crystal & case & theory & result \\
\hline
gaseous GeCl3(Me-amd) & name: trichloro(N,N'-dimethylacetamidinato)germane & ωB97M-V//ωB97X-D3(BJ) & Cl 3p character of the added electron's orbital in the geometry-optimised anion 42 %; Ge 4s character of the added electron's orbital in the geometry-optimised anion 29 %; Ge 4p character of the added electron's orbital in the geometry-optimised anion 16 %; N 2p character of the added electron's orbital in the geometry-optimised anion 6 %; root-mean-square (RMS) radius of the orbital occupied by the extra electron in the geometry-optimized anion 2.3 Å \\
gaseous SnCl3(NMe2) & name: trichloro(dimethylamido)tin & ωB97M-V//ωB97X-D3(BJ) & Cl 3p character of the added electron's orbital in the geometry-optimised anion 42 %; Sn 5s character of the added electron's orbital in the geometry-optimised anion 32 %; Sn 5p character of the added electron's orbital in the geometry-optimised anion 16 %; root-mean-square (RMS) radius of the orbital occupied by the extra electron in the geometry-optimized anion 2.3 Å \\